Relaxed structures from a DFT study of the reaction OH* + H2O2 → OOH* + H2O (surface group's replacement) on hydroxylated wurtzite ZnO(0001), with 5.6 bridging OH per nm²

They can include metastable forms and reference structures, such as a clean host or a free molecule. Learned potentials proposed many of the starting structures, and made any amorphous part.

A slab (H12O55Zn48), relaxed in r2SCAN+rVV10 with the first 54 atoms held:
115
Lattice="11.174 0 0 -5.587 9.677 0 0 0 25" pbc="T T F"
H 0.863 1.576 6
H 6.45 1.576 6
H 0.863 4.802 6
H 6.45 4.802 6
H 0.863 8.027 6
H 6.45 8.027 6
O 0.86 1.577 6.964
O 6.447 1.577 6.964
O 3.672 3.197 6.997
O 9.259 3.197 6.997
O 0.86 4.803 6.964
O 6.447 4.803 6.964
O -1.915 6.423 6.997
O 3.672 6.423 6.997
O 0.86 8.028 6.964
O 6.447 8.029 6.964
O -1.915 9.648 6.997
O 3.672 9.648 6.997
Zn 4.475 1.585 7.592
Zn 10.062 1.585 7.592
Zn 1.898 3.19 7.626
Zn 7.486 3.19 7.626
Zn -1.112 4.81 7.592
Zn 4.475 4.81 7.592
Zn -3.688 6.416 7.626
Zn 1.898 6.416 7.626
Zn -1.112 8.036 7.592
Zn 4.475 8.036 7.592
Zn -3.688 9.642 7.626
Zn 1.898 9.642 7.626
O 4.606 1.587 9.586
O 10.193 1.587 9.586
O 1.752 3.179 9.559
O 7.339 3.179 9.559
O -0.981 4.812 9.586
O 4.606 4.812 9.586
O 1.752 6.405 9.559
O 7.339 6.405 9.559
O -0.981 8.038 9.586
O 4.606 8.038 9.586
O -3.836 9.63 9.559
O 1.752 9.63 9.559
Zn 3.638 3.2 10.166
Zn 9.225 3.2 10.166
Zn -1.949 6.425 10.166
Zn 3.638 6.425 10.166
Zn -1.949 9.651 10.166
Zn 3.638 9.651 10.166
Zn 0.864 1.565 10.272
Zn 6.451 1.565 10.272
Zn 0.864 4.791 10.272
Zn 6.451 4.79 10.272
Zn 0.864 8.016 10.272
Zn 6.451 8.016 10.272
O 3.563 3.182 12.139
O 9.17 3.207 12.127
O -1.996 6.405 12.132
O 3.623 6.432 12.116
O -1.975 9.622 12.128
O 3.589 9.675 12.139
O 6.462 1.566 12.225
O 0.894 4.801 12.239
O 6.452 4.787 12.215
O 0.886 8.05 12.22
O 6.473 8.018 12.215
O 0.881 1.569 12.254
Zn 4.555 1.575 12.694
Zn 10.131 1.611 12.725
Zn -1.027 4.799 12.724
Zn 4.547 4.796 12.689
Zn -1.018 8.005 12.717
Zn 4.562 8.059 12.683
Zn 7.359 3.181 12.939
Zn 1.809 6.444 12.884
Zn 7.357 6.394 12.916
Zn -3.779 9.611 12.909
Zn 1.77 3.188 12.97
Zn 1.783 9.648 12.975
O 4.49 1.561 14.621
O 4.484 4.79 14.615
O 4.565 8.114 14.609
O 10.127 1.689 14.669
O -1.001 4.793 14.655
O -1.025 7.941 14.65
O 1.9 6.498 14.848
O 7.316 3.181 14.91
O 7.327 6.373 14.899
O -3.736 9.564 14.911
O 1.812 9.665 14.978
O 1.728 3.182 15.059
Zn 9.313 0.035 15.326
Zn 3.69 3.177 15.345
Zn -1.959 6.374 15.302
Zn 3.773 6.469 15.291
Zn -1.828 9.579 15.327
Zn 0.746 1.462 15.414
Zn 9.205 3.25 15.426
Zn 0.791 4.938 15.433
Zn 6.243 1.578 15.573
Zn 6.235 4.774 15.558
Zn 0.718 8.011 15.616
Zn 6.292 8.004 15.555
O 10.946 0.078 16.675
O 5.262 3.183 16.702
O 5.308 6.454 16.678
O -0.294 9.606 16.696
O 0.285 6.32 16.854
O -1.407 3.714 17.222
O -1.156 6.22 17.193
H -1.252 5.196 17.357
H 10.87 0.194 17.626
H 5.155 6.482 17.626
H -0.432 9.495 17.641
H 5.149 3.179 17.656
H -1.752 3.244 17.984

A slab (H12O55Zn48), relaxed in r2SCAN+rVV10 with the first 54 atoms held:
115
Lattice="11.174 0 0 -5.587 9.677 0 0 0 25" pbc="T T F"
H 0.863 1.576 6
H 6.45 1.576 6
H 0.863 4.802 6
H 6.45 4.802 6
H 0.863 8.027 6
H 6.45 8.027 6
O 0.86 1.577 6.964
O 6.447 1.577 6.964
O 3.672 3.197 6.997
O 9.259 3.197 6.997
O 0.86 4.803 6.964
O 6.447 4.803 6.964
O -1.915 6.423 6.997
O 3.672 6.423 6.997
O 0.86 8.028 6.964
O 6.447 8.029 6.964
O -1.915 9.648 6.997
O 3.672 9.648 6.997
Zn 4.475 1.585 7.592
Zn 10.062 1.585 7.592
Zn 1.898 3.19 7.626
Zn 7.486 3.19 7.626
Zn -1.112 4.81 7.592
Zn 4.475 4.81 7.592
Zn -3.688 6.416 7.626
Zn 1.898 6.416 7.626
Zn -1.112 8.036 7.592
Zn 4.475 8.036 7.592
Zn -3.688 9.642 7.626
Zn 1.898 9.642 7.626
O 4.606 1.587 9.586
O 10.193 1.587 9.586
O 1.752 3.179 9.559
O 7.339 3.179 9.559
O -0.981 4.812 9.586
O 4.606 4.812 9.586
O 1.752 6.405 9.559
O 7.339 6.405 9.559
O -0.981 8.038 9.586
O 4.606 8.038 9.586
O -3.836 9.63 9.559
O 1.752 9.63 9.559
Zn 3.638 3.2 10.166
Zn 9.225 3.2 10.166
Zn -1.949 6.425 10.166
Zn 3.638 6.425 10.166
Zn -1.949 9.651 10.166
Zn 3.638 9.651 10.166
Zn 0.864 1.565 10.272
Zn 6.451 1.565 10.272
Zn 0.864 4.791 10.272
Zn 6.451 4.79 10.272
Zn 0.864 8.016 10.272
Zn 6.451 8.016 10.272
O 3.586 3.199 12.121
O 9.173 3.207 12.133
O -2.001 6.431 12.126
O 3.593 6.421 12.124
O -2.013 9.658 12.117
O 3.574 9.652 12.135
O 0.874 1.562 12.228
O 6.481 1.571 12.232
O 0.88 4.78 12.227
O 6.483 4.798 12.229
O 0.893 8.017 12.238
O 6.468 8.021 12.23
Zn 4.559 1.583 12.672
Zn 10.136 1.589 12.691
Zn -1.035 4.821 12.695
Zn 4.567 4.807 12.674
Zn 4.555 8.041 12.686
Zn -1.037 8.051 12.668
Zn 1.786 3.164 12.941
Zn 1.79 6.385 12.924
Zn 7.37 3.186 12.967
Zn 7.372 6.414 12.961
Zn -3.807 9.632 12.959
Zn 1.775 9.638 12.967
O 4.539 1.606 14.588
O 10.094 1.612 14.621
O 4.549 4.817 14.597
O -1.044 4.876 14.627
O -1.046 8.117 14.587
O 4.505 8.053 14.613
O 1.81 3.137 14.941
O 1.808 6.332 14.937
O 7.389 3.182 14.974
O 7.393 6.423 14.961
O -3.804 9.629 14.957
O 1.76 9.614 15.01
Zn -1.869 3.248 15.323
Zn 3.722 3.21 15.302
Zn 3.726 6.418 15.315
Zn -1.87 6.501 15.333
Zn 3.698 9.669 15.331
Zn 3.691 0.017 15.351
Zn 0.721 7.956 15.443
Zn 0.708 4.739 15.529
Zn 0.664 1.558 15.571
Zn 6.238 1.57 15.579
Zn 6.276 4.805 15.57
Zn 6.252 8.028 15.572
O 10.859 0.002 16.697
O 5.272 3.211 16.704
O -0.279 3.27 16.684
O 5.284 6.435 16.688
O -0.324 6.637 16.689
O 5.063 0.103 16.85
H 10.742 0.043 17.65
H 4.832 0.644 17.611
H -0.397 3.426 17.625
H 5.166 6.478 17.641
H 5.156 3.308 17.653
H -0.646 8.15 17.778
O -0.661 7.196 18.012
